Simulation summary

* pseudobrookite-type aluminium titanate, B_Al defect, 1 in 12: DFT-PBEsol (remark: doubtful: the cell isn't fully relaxed) substitutional energy 2.94 eV
* yttrium tungsten nitride YWN₃ (P2₁/m), Ca_Y defect, 1 in 8: DFT-PBEsol computed largest Eg near the Fermi energy 1.457 eV, computed occupied-unoccupied gap 0.000 eV
* Zn2InAl3O8 (P1), Ga substituting for Al (site 3 of 3), 1 in 6: DFT-PBEsol unit-cell parameter a 3.163 angstrom, unit-cell edge length b 5.524 angstrom, cell parameter along the c axis 8.695 angstrom, avg. dopant–NN distance (5 neighbors) 1.913 angstrom, atomic volume change ΔΩ/Ω0 1.179 %
* radium vanadium niobium oxide Ra₂VNbO₆ (I4/mmm), Gd_Ra defect, 1 in 6: DFT-PBEsol (remark: not the ground state; doubtful) substitutional energy -0.24 eV
* Ag2 Se3 Si1 (Cmc2₁), (100) surface plane, 12.0 Å film: DFT-PBEsol ionization potential (IP) 5.38 eV
* ruthenium cobalt nickel germanide Ru₂CoNiGe₄ (Cm), (010) surface plane, 5.6 Å film: vdW-DF-cx N(E) within ~0.2 eV of EF 0.647 states/eV per atom
* barium copper nitride Ba₂CuN₂ (I4/mmm), Rb_Ba defect, 1 in 10: DFT-HSE06 N(E) within ~0.4 eV of EF 0.484 states/eV per atom
* copper(II) oxide (P4₂/mmc), P_O defect, 12.5% P: PBEsol+DMFT largest lasting magnetic moment of any d shell in the paramagnetic regime 0.816 μ_B, largest instantaneous d-electron local moment 0.957 μ_B
* Ru-In compound RuIn₂ (P4/mmm), Cd_In defect, 1 in 16: DFT-HSE06 substitutional energy 0.40 eV
* As1 Ga4 N1 P2 (P3m1), neutral V_As defect, 32-atom cell, from the pure elements: vdW-DF-C09 (remark: doubtful: it includes the strain energy of another functional's geometry) formation energy 2.15 eV
* Ta-Pt compound Ta₂Pt (I4/mcm): EAM (force field) modulus of rigidity (Hill average) 59.75 GPa, Young's modulus (Voigt–Reuss–Hill average) 162.7 GPa, C11 270.4 GPa, C12 195.4 GPa, C13 147.0 GPa, C33 249.4 GPa
* Ba-Ga-Sn compound Ba₂GaSn₆ (Fm3̄m), (110) surface plane, 7.2 Å film: DFT-HSE06 computed energy band gap 0.00 eV